Bi2MgInO6 in R3 by r²SCAN => number of 5p electrons per indium atom in filled states 0.7, mean energy of the filled indium 5p states measured from the valence band edge -3.87 eV, number of 2p electrons per oxygen atom in filled states 5.0, mean energy of the filled oxygen 2p states measured from the valence band edge -2.78 eV
Zn2CoTeO6 in C2/c by r2SCAN+U => number of 3d electrons per zinc atom in filled states 9.9, mean energy of the filled zinc 3d states measured from the valence band edge -4.97 eV, number of 3d electrons per cobalt atom in filled states 7.2, mean energy of the filled cobalt 3d states measured from the valence band edge -2.41 eV, number of 5s electrons per tellurium atom in filled states 0.7, mean energy of the filled tellurium 5s states measured from the valence band edge -10.50 eV